Y4MgPt in F-43m was studied in r2SCAN meta-GGA (remark: metallic, and in good metals electrons carry most of the heat), where its K/G equals 2.45, its longitudinal wave velocity equals 3.88 km/s, its transverse speed of sound equals 1.99 km/s, its mean sound velocity v_m equals 2.23 km/s, its characteristic Debye temperature Θ equals 219 K and its minimum phonon thermal conductivity equals 0.48 W/(m·K).
Within r2SCAN meta-GGA, tetragonal TiMoAl2 in P4/mmm is found to have a spectral width of the hyperbolic regime of 0.00 eV and an absorptive part ε_2 of the interband dielectric function averaged from 800 to 2500 nm of 37.
tetragonal Sr4MnF10 in I4/m was studied in r²SCAN+SOC, where its magnetocrystalline anisotropy constant equals 0.0065 MJ/m³, its MAE equals 0.0093 meV per magnetic atom and its spin magnetisation equals 0.26 T.
Ru-99 Mossbauer data on orthorhombic Ni4RuZn5 in Pmmm was studied in r2SCAN meta-GGA, where its Ru Mössbauer shift δ (w.r.t. Ru metal) equals -0.49 mm/s and its Ru quadrupole coupling constant equals -0.03 mm/s.
Within r2SCAN meta-GGA, monoclinic In2Ga2Sn in C2/m is found to have a heat of formation of 0.11 eV/atom.
Ba2TmCu3O6 in P4/mmm was studied in r2SCAN meta-GGA, where its shear modulus G equals 48.4 GPa, its Young's modulus of elasticity equals 126 GPa, its Poisson's ratio equals 0.30, its density ρ equals 6.97 g/cm3, its inverse volume compressibility equals 96.3 GPa and its universal anisotropy index A^U equals 1.7.
Sc3RhPt3 in R-3 was studied in r2SCAN meta-GGA, where its heat of formation equals -1.19 eV/atom.
triclinic Ca9Y3Co4O24 in P1 was studied in r²SCAN+U, where its bulk elastic modulus equals 114 GPa.
Within r²SCAN+rVV10, SrLa2Te3 in P-3m1 is found to have a La 5d orbital occupancy per atom of 2.2, a La 4f orbital occupancy per atom of 0.2, a centroid of the occupied La 4f PDOS (E_F = 0) of -2.20 eV, a Te 5s orbital occupancy per atom of 1.7, a centroid of the occupied Te 5s PDOS (E_F = 0) of -12.20 eV and a Te 5p orbital occupancy per atom of 4.7.
Within r2SCAN meta-GGA, tetragonal VCu5Al2 in P4/mmm is found to have a mean Bader charge on vanadium atoms of 0.93 e, a mean Bader charge on copper atoms of -0.77 e and a mean Bader charge on aluminum atoms of 1.45 e.
TiNb5 in Cmmm was studied in r2SCAN meta-GGA, where its volume equals 17.9 Å3/atom.
Within r²SCAN+rVV10, monoclinic La6PtP2S3 in C2/m is found to have a magnetic moment per atom of 0.03 μB/atom.